Computed values

ωB97X-D3(BJ) gives gaseous Hf(OSiCl(OSiH3)2)CpCl2 a dipole moment μ of 3.09 D.
ωB97X-D3(BJ) gives gaseous SiH3F a dipole moment μ of 1.32 D.
ωB97X-D3(BJ) gives gaseous Rh(NH2NH)(PF3)2 a dipole moment μ of 4.47 D.
ωB97M-V without VV10//ωB97X-D3(BJ) predicts that gaseous MoCpH (name: (cyclopentadienyl)hydridomolybdenum) (remark: a ground state's spin is unsure) has a μ of 2.61 D.
rev-vdW-DF2 predicts that gaseous Ti2(C10H15N)2(NMe2)4 (C10H15N has SMILES [N-2]C12CC3CC(CC(C3)C1)C2) (from the crystal with space group P21/c, 2 formula units per primitive cell) has a dipole moment μ of 0.00 D, a mean Ti-N bond length of 1.930 Å and a mean bridged Ti-Ti distance of 2.805 Å.
scalar-relativistic r²SCAN gives a pair of neutral Cd and Tl atoms in vacuum (lowest electronic state found, positive if the Tl end is positive) a dipole moment μ at an interatomic distance of 0.9 Å of 0.70 D, a dipole moment μ at an interatomic distance of 1 Å of -0.68 D, a dipole moment μ at an interatomic distance of 1.1 Å of 1.10 D, a dipole moment μ at an interatomic distance of 1.2 Å of 0.34 D, a dipole moment μ at an interatomic distance of 1.3 Å of 0.00 D and a dipole moment μ at an interatomic distance of 1.4 Å of -0.04 D.
PBE0-D3(BJ) gives gaseous [B(NEtMe)3]2 (remark: a species has a lower, rearranged form) an electric dipole moment of 0.05 D, an E(HOMO) of -5.74 eV, a theoretical E$_{gap}$ (HOMO-LUMO) of 5.46 eV, a ZPVE of 1785.6 kJ/mol, a standard absolute molar entropy, 298 K of 891 J/(mol K) and a harmonic wavenumber of the strongest infrared band of 1533 cm^-1.
rev-vdW-DF2 predicts that gaseous RhC5H3N2O2, the monomer of Rh2(C3H3N2)2(CO)4 (C3H3N2 has SMILES c1cn[n-]c1) (from the crystal with space group Pnma, 4 formula units per primitive cell) has a dipole moment μ of 2.41 D.
scalar-relativistic r²SCAN predicts that a pair of neutral P and Re atoms in vacuum (lowest electronic state found, positive if the Re end is positive) has a dipole moment μ at an interatomic distance of 1.2 Å of -1.44 D, a dipole moment μ at an interatomic distance of 1.3 Å of -0.80 D, a dipole moment μ at an interatomic distance of 1.4 Å of -0.38 D, a dipole moment μ at an interatomic distance of 1.5 Å of 0.16 D, a dipole moment μ at an interatomic distance of 1.6 Å of 0.54 D and a dipole moment μ at an interatomic distance of 1.8 Å of 1.06 D.
scalar-relativistic r²SCAN predicts that a pair of neutral H and Kr atoms in vacuum (lowest electronic state found, positive if the Kr end is positive) has a dipole moment μ at an interatomic distance of 0.05 Å of 0.65 D, a dipole moment μ at an interatomic distance of 0.07 Å of 0.65 D, a dipole moment μ at an interatomic distance of 0.1 Å of 0.60 D, a dipole moment μ at an interatomic distance of 0.125 Å of 0.66 D, a dipole moment μ at an interatomic distance of 0.15 Å of 0.79 D and a dipole moment μ at an interatomic distance of 0.2 Å of 1.00 D.
PBE0-D3(BJ) gives gaseous Ti(OMe)4(OH2) an electric dipole moment of 0.33 D, an E(HOMO) of -7.42 eV, a theoretical E$_{gap}$ (HOMO-LUMO) of 6.57 eV, a ZPVE of 505.1 kJ/mol, a standard absolute molar entropy, 298 K of 555 J/(mol K) and a harmonic wavenumber of the strongest infrared band of 1143 cm^-1.
rev-vdW-DF2 gives gaseous Zr(C4H9Se)2(C5H5)2 (C4H9Se has SMILES CC(C)(C)[Se-]) (from the crystal with space group P41212, 4 formula units per primitive cell) a dipole moment μ of 1.76 D, a lowest harmonic wavenumber of 24 cm^-1, a mean Zr-Se bond length of 2.644 Å and a mean Zr-C bond length of 2.531 Å.
ωB97X-D3(BJ) gives gaseous MoO2(SiH2Br)Br (remark: a species has a lower, rearranged form) a dipole moment μ of 1.56 D.
ωB97X-D3(BJ) predicts that gaseous Si(CH3)3(OCH3) has a dipole moment μ of 1.14 D.
ωB97M-V without VV10//ωB97X-D3(BJ) predicts that gaseous BMeI (name: iodo(methyl)boron) has a μ of 1.40 D.
ωB97M-V without VV10//ωB97X-D3(BJ) predicts that gaseous SOCl (name: chlorooxosulfur) has a μ of 1.60 D.
ωB97X-D3(BJ) gives gaseous Ir(NH2NH)F5 (remark: spin-contaminated) a dipole moment μ of 10.39 D.
ωB97M-V without VV10//ωB97X-D3(BJ) predicts that gaseous SbF3 (name: antimony trifluoride) has a μ of 3.76 D.
ωB97X-D3(BJ) gives gaseous SiH2Cl a dipole moment μ of 1.19 D.
scalar-relativistic r²SCAN predicts that a pair of neutral Cd and Ta atoms in vacuum (lowest electronic state found, positive if the Ta end is positive) has a dipole moment μ at an interatomic distance of 2.6 Å of 1.02 D and a dipole moment μ at an interatomic distance of 2.8 Å of 0.95 D.
ωB97M-V without VV10//ωB97X-D3(BJ) predicts that gaseous BCl(NH3) (name: amminechloroboron) has a μ of 5.78 D.
ωB97M-V without VV10//ωB97X-D3(BJ) predicts that gaseous Rh(chd) (name: (1,3-cyclohexadiene)rhodium) has a μ of 0.84 D.
scalar-relativistic r²SCAN gives a pair of neutral Ne and Na atoms in vacuum (lowest electronic state found, positive if the Na end is positive) a dipole moment μ at an interatomic distance of 0.35 Å of -0.62 D, a dipole moment μ at an interatomic distance of 0.4 Å of -0.82 D, a dipole moment μ at an interatomic distance of 0.45 Å of -0.94 D, a dipole moment μ at an interatomic distance of 0.5 Å of -1.01 D, a dipole moment μ at an interatomic distance of 0.6 Å of -1.60 D and a dipole moment μ at an interatomic distance of 0.7 Å of -1.72 D.
scalar-relativistic r²SCAN predicts that a pair of neutral B and Si atoms in vacuum (lowest electronic state found, positive if the Si end is positive) has a dipole moment μ at an interatomic distance of 0.07 Å of 4.45 D, a dipole moment μ at an interatomic distance of 0.1 Å of 5.58 D, a dipole moment μ at an interatomic distance of 0.125 Å of 5.60 D, a dipole moment μ at an interatomic distance of 0.15 Å of 2.45 D, a dipole moment μ at an interatomic distance of 0.2 Å of -1.49 D and a dipole moment μ at an interatomic distance of 0.25 Å of -0.04 D.
ωB97M-V without VV10//ωB97X-D3(BJ) predicts that gaseous Rh(hfac)(CO) (name: carbonyl(hexafluoroacetylacetonato)rhodium) has a μ of 1.45 D.
PBE0-D3(BJ) gives gaseous Pb(OH)3 an electric dipole moment of 2.07 D, an E(HOMO) of -7.47 eV, a theoretical E$_{gap}$ (HOMO-LUMO) of 2.76 eV, a ZPVE of 97.7 kJ/mol, a standard absolute molar entropy, 298 K of 369 J/(mol K) and a harmonic wavenumber of the strongest infrared band of 3854 cm^-1.
scalar-relativistic r²SCAN gives a pair of neutral Sc and Cs atoms in vacuum (lowest electronic state found, positive if the Cs end is positive) a dipole moment μ at an interatomic distance of 0.6 Å of -5.05 D, a dipole moment μ at an interatomic distance of 0.7 Å of -3.02 D, a dipole moment μ at an interatomic distance of 0.8 Å of -1.26 D, a dipole moment μ at an interatomic distance of 0.9 Å of 0.13 D, a dipole moment μ at an interatomic distance of 1 Å of 1.96 D and a dipole moment μ at an interatomic distance of 1.1 Å of 1.64 D.
PBE0-D3(BJ) predicts that gaseous Ta(NtBu)(NEtMe)3 has an electric dipole moment of 1.58 D, an E(HOMO) of -5.77 eV, a theoretical E$_{gap}$ (HOMO-LUMO) of 5.49 eV, a ZPVE of 1199.7 kJ/mol, a standard absolute molar entropy, 298 K of 725 J/(mol K) and a harmonic wavenumber of the strongest infrared band of 1341 cm^-1.
ωB97M-V without VV10//ωB97X-D3(BJ) gives gaseous GeBr3I (name: tribromoiodogermane) a μ of 0.63 D.
rev-vdW-DF2 predicts that gaseous Zr(C9H16NO2)2(NEt2)2 (C9H16NO2 has SMILES COCCCN=C(C)C=C(C)[O-]) (from the crystal with space group C2/c, 2 formula units per primitive cell) has a dipole moment μ of 3.20 D, a mean Zr-O bond length of 2.097 Å and a mean Zr-N bond length of 2.243 Å.
ωB97M-V without VV10//ωB97X-D3(BJ) predicts that gaseous [AlH3]2 (name: aluminium trihydride dimer) has a μ of 0.01 D.
PBE0-D3(BJ) gives gaseous HfCl2(OiPr)2 an electric dipole moment of 4.49 D, an E(HOMO) of -8.35 eV, a theoretical E$_{gap}$ (HOMO-LUMO) of 7.84 eV, a ZPVE of 521.0 kJ/mol, a standard absolute molar entropy, 298 K of 567 J/(mol K) and a harmonic wavenumber of the strongest infrared band of 1228 cm^-1.